When the (10-10) Pt2Sc3 surface in P-3m1 (t_film = 15.7 Å) is calculated with GGA-PBEsol, the average DOS within approximately ±0.2 eV of the Fermi level is 0.778 states/eV per atom.

When the (110) SnCoRhTi surface in F-43m (t_film = 8.7 Å) is calculated with GGA-PBEsol (remark: not the ground state), the average DOS within approximately ±0.2 eV of the Fermi level is 0.784 states/eV per atom, the spin polarization near the Fermi level is -0.31 % and the largest local magnetic moment (spin contribution) is 0.615 Bohr magnetons.